According to r2SCAN meta-GGA, a (101) slab of intermetallic Hf$_{2}$Pd$_{2}$InBi in I$\bar{4}$2d (terminated by half a layer of Pd, with HfBi, Pd and HfIn beneath, from the bulk band edges) has an electron affinity χ of 3.7 eV.
According to r2SCAN meta-GGA, the (010) surface of Ca2RhNbO6 in P21/c (ending in 2 O over Ca, from the bulk band edges) has an electron affinity χ of 4.0 eV.
According to r2SCAN meta-GGA, a (101) slab of hafnium titanium nickel antimonide HfTi$_{2}$Ni$_{4}$Sb$_{4}$ in I$\bar{4}$2m (terminated by half a layer of Sb, with Ni beneath, from the bulk band edges) has an electron affinity χ of 4.0 eV.
According to HSE06 hybrid DFT, the (001) surface of K2SmP2S7 in C2 (ending in K over S, from the bulk band edges) (remark: 4f levels left out) has an electron affinity χ of 2.1 eV.
According to r2SCAN meta-GGA, a (011) slab of yttrium bismuth oxide YBi$_{15}$O$_{24}$ in Pm (O-terminated, with 2 O and 3 O beneath, from the bulk band edges) has an electron affinity χ of 3.7 eV.
At the HSE06 hybrid DFT level, a (100) slab of silver rhodium fluoride Ag$_{3}$RhF$_{6}$ in C2/m (F-terminated, with Ag beneath, from the bulk band edges) shows an electron affinity χ of 4.7 eV.
According to HSE06 hybrid DFT, a (110) slab of diopside (CaMgSi$_{2}$O$_{6}$) (O-terminated, with Mg beneath, from the bulk band edges) has an electron affinity χ of 1.5 eV.
According to HSE06 hybrid DFT, a (102) slab of B$_{2}$CS in I$\bar{4}$2d (B-terminated, with B$_{2}$C$_{2}$S$_{2}$ beneath, from the bulk band edges) has an electron affinity χ of 3.7 eV.
According to HSE06 hybrid DFT, a (10$\bar{1}$4) slab of FeIn(BO$_{3}$)$_{2}$ in R$\bar{3}$ (O-terminated, with O and FeInB$_{2}$O$_{2}$ beneath, from the bulk band edges) has an electron affinity χ of 4.7 eV.
At the HSE06 hybrid DFT level, a (010) slab of lithium neodymium titanium oxide LiNdTi$_{2}$O$_{6}$ in Pmc2$_{1}$ (terminated by 2 O, with O and Li beneath, from the bulk band edges) (remark: 4f levels left out) shows an electron affinity χ of 3.1 eV.
At the r2SCAN meta-GGA level, a (011) slab of barium silver tin sulfide BaAg$_{2}$SnS$_{4}$ in I222 (terminated by half a layer of Ba, with S beneath, from the bulk band edges) shows an electron affinity χ of 2.6 eV.
At the r²SCAN+rVV10 level, a (10$\bar{1}$4) slab of As$_{2}$Te$_{2}$S in R$\bar{3}$m (As-terminated, with Te beneath, from the bulk band edges) shows an electron affinity χ of 4.3 eV.
According to r2SCAN meta-GGA, a (110) slab of weberite-type Ag$_{2}$MgInF$_{7}$ (terminated by half a layer of F, with F and 2 F beneath, from the bulk band edges) has an electron affinity χ of 5.0 eV.
According to HSE06 hybrid DFT, a (11$\bar{2}$0) slab of zinc selenide ZnSe in R3m (ZnSe-terminated, with ZnSe beneath, from the bulk band edges) has an electron affinity χ of 3.9 eV. As measured, ZnSe (F-43m) has an electron affinity of 4.09 eV (approximate value).
At the HSE06 hybrid DFT level, the (011) surface of BaMn3(PO4)3 in Imma (ending in half a plane of MnO4 over 2 Mn, from the bulk band edges) shows an electron affinity χ of 5.2 eV.
At the HSE06 hybrid DFT level, a (110) slab of ordered Mg$_{0.25}$Cd$_{0.75}$Se in P$\bar{4}$3m (Cd$_{2}$Se$_{2}$-terminated, with MgCdSe$_{2}$ beneath, from the bulk band edges) shows an electron affinity χ of 4.5 eV.
According to HSE06 hybrid DFT, a (100) slab of perovskite FeTiO$_{3}$ in Pnma (terminated by 2 O, with O beneath, from the bulk band edges) has an electron affinity χ of 3.6 eV.
According to HSE06 hybrid DFT, a (100) slab of potassium vanadium oxide K$_{2}$V$_{3}$O$_{8}$ in P4bm (K-terminated, with O and VO beneath, from the bulk band edges) has an electron affinity χ of 3.2 eV.
At the HSE06 hybrid DFT level, the (110) surface of Sr2NbO3N in Cmcm (ending in half a plane of O over O, from the bulk band edges) shows an electron affinity χ of 3.2 eV.
According to r²SCAN+rVV10, a (101) slab of CeTeCl in Pnma (CeTe-terminated, with Te beneath, from the bulk band edges) has an electron affinity χ of 4.0 eV.
According to r²SCAN+U, the (01-12) surface of ZnCrF6 in R-3 (ending in F over 2 F, from the bulk band edges) has an electron affinity χ of 8.0 eV.
According to HSE06 hybrid DFT, a (10$\bar{1}$2) slab of ordered Cd$_{0.5}$Zn$_{0.5}$Se in P3m1 (terminated by half a layer of Se, with Zn beneath, from the bulk band edges) has an electron affinity χ of 5.0 eV.
At the HSE06 hybrid DFT level, a (10$\bar{1}$1) slab of 9R-BaMnO$_{3}$ (BaO-terminated, with Ba beneath, from the bulk band edges) shows an electron affinity χ of 1.1 eV.
At the HSE06 hybrid DFT level, the (001) surface of Ag3FeV2O8 in C2/c (ending in half a plane of Ag over O, from the bulk band edges) shows an electron affinity χ of 3.7 eV.
At the HSE06 hybrid DFT level, a (0001) slab of potassium samarium sulfide KSmS$_{2}$ in R$\bar{3}$m (terminated by half a layer of K, with S beneath, from the bulk band edges) (remark: 4f levels left out) shows an electron affinity χ of -0.5 eV.
At the r2SCAN meta-GGA level, a (10$\bar{1}$1) slab of alpha-rhombohedral B (B-terminated, with B and 2 B beneath, from the bulk band edges) shows an electron affinity χ of 3.3 eV.
At the HSE06 hybrid DFT level, a (001) slab of Pr(HF)(BF$_{4}$)$_{2}$F in P2$_{1}$/m (terminated by 2 F (out of HF$_{3}$), with B, F, F, HF (out of HF$_{3}$) and F beneath, from the bulk band edges) (remark: 4f levels left out) shows an electron affinity χ of 3.4 eV.
According to HSE06 hybrid DFT, the (10-10) surface of NdPO4 in P6222 (ending in 2 O over 2 O and Nd2P2, from the bulk band edges) (remark: 4f levels left out) has an electron affinity χ of 1.6 eV.
According to r²SCAN+rVV10, a (010) slab of ordered CdTe$_{0.25}$Se$_{0.75}$ in Pmm2 (CdSe-terminated, with CdSe and CdSe beneath, from the bulk band edges) has an electron affinity χ of 4.8 eV.
At the HSE06 hybrid DFT level, the (10-11) surface of Li2CeP2 in P-3m1 (ending in Li over P, from the bulk band edges) shows an electron affinity χ of 3.1 eV.
According to r2SCAN meta-GGA, a (113) slab of Cu$_{2}$MgSiSe$_{2}$S$_{2}$ in Fmm2 (Se-terminated, with Si beneath, from the bulk band edges) has an electron affinity χ of 3.8 eV.
At the HSE06 hybrid DFT level, a (010) slab of barium manganese tantalum oxide Ba$_{4}$MnTaO$_{8}$ in Cmmm (Ba$_{2}$O$_{2}$-terminated, with MnTaO$_{4}$ beneath, from the bulk band edges) shows an electron affinity χ of 0.4 eV.